Computed values

- second transition state in the aqueous oxidation of the Si-H bond of SiF3-H by H2O2, 3 further explicit waters, etchant at 1 mol/L, multistep oxidation; at this point: H-O forms, Si-H breaks, O-O breaks and H transfer: B3LYP-D4/C-PCM Si-H bond distance (bond to the leaving group) 1.556 Å, magnitude of the imaginary wavenumber 600 cm⁻¹
- barium-doped Hf$_{0.75}$Zr$_{0.25}$O$_2$ in the polar Pca2_1 phase, Ba on 3.12% of cation sites with compensating V_O on 1.56% of O sites, stress-free, Hf$_{23}$Zr$_8$BaO$_{63}$ SQS supercell, one configuration: r2SCAN+rVV10 (remark: not checked against measurements) orientationally averaged ε$_∞$ 4.79
- gas-phase reaction SnH3Et → SnH2 + C2H6: transition-state theory on r2SCAN-D4//PBE0-D3(BJ) (remark: not checked against measurements) log10 of the high-pressure-limit unimolecular rate constant k∞ in s⁻¹ at 200 °C -8.6, log10 of the high-pressure-limit unimolecular rate constant k∞ in s⁻¹ at 300 °C -4.7, log10 of the high-pressure-limit unimolecular rate constant k∞ in s⁻¹ at 400 °C -2.0
- amorphous SiO$_2$ (4.1 F nm⁻²), ligand transfer F* + AlCl(CH3)2 → Cl* + AlF(CH3)2, which hands Cl to a top Si atom (originally bonded to 3 O and 1 F), 1.45 nm² surface cell: r2SCAN+rVV10 (remark: one patch of a glass that a learned potential made) Bader charge on the reacting Si atom in the transition state 3.32 e, Bader charge on the reacting F atom in the transition state -0.91 e, Bader charge on the reacting Al atom in the transition state 2.42 e, Bader charge on the reacting Cl atom in the transition state -0.79 e
- amorphous Zn2SiO4, reaction Zn-O + H2O → Zn-OH + H-O of one molecule with one Zn-O bond, at one 1.9 Å bond picked as typical, with the attacked Zn bonded to 4 O, and the leaving O to 1 Si and 2 Zn at angles of 113° and 119° to the bond: r2SCAN+rVV10 (remark: this method missed its lab check on reaction energies; a learned potential made the glass; other bonds change too; the search is unsure in glasses with a metal; the attacked bond doesn't fully break; includes a lasting rearrangement of the glass) reaction energy relative to the gas-phase molecule and the pristine glass (negative = exothermic) 0.66 eV
- non-crystalline InGaZnO$_4$, O atom (bonded to 2 In, 1 Ga and 1 Zn; 3.19 Å from the defect) at an O vacancy (charge 0; the missing O was bonded to 1 In and 3 Ga; nearest metals Ga at 1.8 Å, Ga at 2.3 Å, Ga at 2.3 Å, In at 2.4 Å and Ga at 3.6 Å): LAK on r2SCAN geometries (remark: such values missed their lab check; a learned potential made the glass; it may ionize in a larger cell) C_Q (e²qQ/h) of ¹⁷O 2.65 MHz
- gaseous CuCl(vtms), name: chloro(vinyltrimethylsilane)copper: binary-encounter-Bethe (BEB) theory on Hartree-Fock orbitals with an ωB97M-V threshold (remark: not checked against measurements; its ionization threshold is unsure; Hartree-Fock's electronic state may differ from DFT's) total electron-impact ionization cross section at 70 eV 21.2 Å², total electron-impact ionization cross section at 100 eV 21.0 Å², total electron-impact ionization cross section at 200 eV 17.3 Å², total electron-impact ionization cross section at 500 eV 10.6 Å², total electron-impact ionization cross section at 1000 eV 6.58 Å²
- Ru grown pseudomorphically on V(100): r2SCAN+rVV10 (remark: this method missed its lab check on wetting; the slab's magnetism may be an artefact) incremental formation energy per atom of layer 1 vs. unstrained bulk metal (negative values indicate wetting) -0.78 eV, energy cost per atom of growing monolayer 2 from strain-free bulk metal 1.05 eV, energy cost per atom of growing monolayer 3 from strain-free bulk metal 0.18 eV, Δγ = (E$_{ML}$/sub − E$_{sub}$ − N E$_{bulk}$)/A -1.41 J m-2, E$_b$ per atom at 1 ML vs. free atoms (positive = bound) 7.45 eV, energy per atom to bury the first monolayer beneath the top substrate layer -0.21 eV
- gaseous SnCl3(NSi2H6), name: trichloro(disilylamido)tin: ωB97M-V without VV10//ωB97X-D3(BJ) (remark: not checked against measurements) mean static electronic polarisability 20.2 Å^3
- Ti (titanium) (space group No. 194), interstitial B diffusion, in the (001) plane, along the fastest direction, B$_2$H$_6$ and H$_2$ at 1 bar each, hypothetical dilute solid solution with no compound phases: r2SCAN + harmonic transition-state theory (remark: this method missed its lab check on diffusivities; beyond the dilute limit, so only a formal value) log10 P (permeability in atoms/m/s, T = 100 °C) 17.6, log10 P (permeability in atoms/m/s, T = 400 °C) 22.3, log10 P (permeability in atoms/m/s, T = 800 °C) 24.7
- cristobalite-like germanium(IV) selenide (space group No. 122), interstitial F (F$_{\mathrm{i}}$), chemical potentials referenced to the elemental phases: hybrid DFT (HSE06) (remark: a lower state may be missing; not checked against measurements) formation energy (E$_F$ = E$_g$/2) -1.50 eV, stable charge state q at midgap E$_F$ -1 e, formation energy at the VBM for charge state +1 -2.44 eV, formation energy at the VBM for charge state -1 -0.26 eV
- BBr⁺ formation from gas-phase BOBr (e⁻ + BOBr → BBr⁺ + O + 2e⁻): B2GP-PLYP-D3(BJ)//ωB97X-D3(BJ) (remark: not checked against measurements) thermochemical threshold at 0 K 17.87 eV
- non-crystalline HfO$_2$ with 6.7 surface OH groups per square nanometer, reaction O-H* + Hf(NMe2)4 → O-Hf(NMe2)3* + HNMe2 (Hf(NMe2)4 = tetrakis(dimethylamido)hafnium) at a full inhibitor layer of ethanol (bound by EtOH + OH* → C2H5O* + H2O; 5.9 per nm²), less one molecule per cell,, 1.19 nm² supercell: optB88-vdW//r2SCAN+rVV10 (remark: not checked against measurements; one patch of a glass that a learned potential made; the separated products may be too high) reaction energy between isolated reactants and isolated products -0.20 eV
- gaseous SiEt(OMe), name: ethyl(methoxo)silicon: ωB97M-V//ωB97X-D3(BJ) (remark: not checked against measurements) vertical IP 8.19 eV, first adiabatic ionization energy 7.76 eV, adiabatic electron affinity E$_{ea}$ 0.08 eV, vertical detachment energy of the anion 0.24 eV
- 7-layer stack of BN in Ab Bc Ca Ab Bc Ca Ab stacking, anion positions in capital letters, lowest atomic plane first: r2SCAN+rVV10 (remark: not checked against measurements) layer-resolved CBM weight (layer 4, numbered bottom to top) 10 %, layer-resolved CBM weight (layer 5, numbered bottom to top) 24 %, layer-resolved CBM weight (layer 6, numbered bottom to top) 37 %, layer-resolved CBM weight (layer 7, numbered bottom to top) 26 %
- In(HP$_2$O$_7$)(OH)(H$_2$O)$_3$⁻ (aq), octahedral, singlet, ligand bound by 2 phosphoryl O, protonated at phosphoryl O; ligand, in any protonation state: pyrophosphate: ωB97M-V/SMD//B3LYP-D4 with no outer waters E$_{HOMO}$ -9.961 eV, E(LUMO) (may correspond to a diffuse state) 0.280 eV, ΔG$_{solv}$ (implicit solvent) -447.8 kJ mol⁻¹, electric dipole moment with respect to the center of mass 24.33 D
- gas-phase dissociative electron attachment e⁻ + Mo(acac) → Mo + acac⁻, acac: acetylacetonato: r2SCAN-D4//ωB97X-D3(BJ) (remark: not checked against measurements; a ground state's spin is unsure) thermochemical threshold at 0 K 0.35 eV
- one Cu adatom on Cu(100) with substitutional Sb at x = 0.25 in the first atomic layer: RPBE (remark: not checked against measurements; the adatom is metastable, as it's lower once it enters or rearranges the surface; the added element's arrangement is assumed) lowest hopping diffusion barrier 0.340 eV, energy barrier for the exchange mechanism with a surface atom 0.166 eV
- isolated Si⁰–Pd⁰ atom pair, lowest electronic state identified: scalar-relativistic r2SCAN highest occupied one-electron energy level at an internuclear separation of 0.5 Å -5.73 eV, highest occupied one-electron energy level at an internuclear separation of 0.6 Å -6.25 eV, highest occupied one-electron energy level at an internuclear separation of 0.7 Å -5.75 eV, highest occupied one-electron energy level at an internuclear separation of 0.8 Å -5.07 eV, highest occupied one-electron energy level at an internuclear separation of 0.9 Å -4.86 eV, highest occupied one-electron energy level at an internuclear separation of 1 Å -4.33 eV
- substitutional Cu on one Si site 5.3 Å below the Si-terminated ZrSi$_2$(021) surface, axes c < a < b: RPBE on rescaled rev-vdW-DF2 geometries (remark: the same calculation in rev-vdW-DF2 missed its lab check on pure metals) substitution energy of Cu for Si relative to bulk Cu and bulk Si 0.94 eV
- Ru_4 on bare CoSi$_2$(111) terminated by a Si-Co-Si trilayer, minimum-energy configuration found, non-reacted with the surface: RPBE (remark: the same calculation in r2SCAN+rVV10 missed its lab check; the flat form isn't level) E$_b$/n relative to isolated adatoms (positive = attractive) -0.30 eV, energy per atom relative to the bulk metal 0.12 eV, cluster binding energy per atom with respect to atoms in vacuum (> 0 if bound) 5.86 eV
- the gas-phase dissociation HfI3⁻ → HfI2⁻ + I: ωB97M-V//ωB97X-D3(BJ) (remark: not checked against measurements; includes a large, rough spin-orbit shift; a ground state's spin is unsure; spin-contaminated) ΔE of dissociation at 0 K 3.51 eV
- gaseous Al(MeCp)Me⁻, rearranged, anion of: methyl(methylcyclopentadienyl)aluminium: ωB97M-V//ωB97X-D3(BJ) multiplicity of the electronic ground state 1
- *CHCHCCH$_2$O → *CCHCCH$_2$O + *H over Ru(10$\bar{1}$1): r2SCAN+rVV10//rev-vdW-DF2 (remark: the same calculation in rev-vdW-DF2 missed its lab check) reaction barrier measured from the adsorbed reactant 0.68 eV